First-principles data

Q: What does DFT-LDA give for Pb4Te3Se (Pm-3m) (remark: doubtful: the cell and its end members may not have kept one structure)?
A: The mixing energy relative to PbTe and PbSe in the Fm3̄m structure is 24.84 meV per atom.